1. a-SiO₂ slab with 4.1 surface OH per nm², reaction O-H* + Ru(cymene)(chd) → O-Ru(chd)(cymene·H)* (Ru(cymene)(chd) = (1,3-cyclohexadiene)(p-cymene)ruthenium) at a full inhibitor layer of (dimethylamino)trimethylsilane (bound by SiMe3(NMe2) + H* → SiC3H9* + C2H7N; 2.8 per nm²), surface cell area 1.45 nm², p = 10 Pa: transition-state theory on ωB97M-V//r2SCAN+rVV10 (remark: not checked against measurements; from a constrained structure, not a true saddle; includes a rearrangement of the surface; one patch of a glass that a learned potential made; the final products' energy is unknown; the slab has a lower form; with estimated vibrations) log10 of the net rate per site in s⁻¹ at 150 °C, ignoring competing reactions -51.2, log10 of the net rate per site in s⁻¹ at 250 °C, ignoring competing reactions -41.9, log10 of the net rate per site in s⁻¹ at 350 °C, ignoring competing reactions -35.6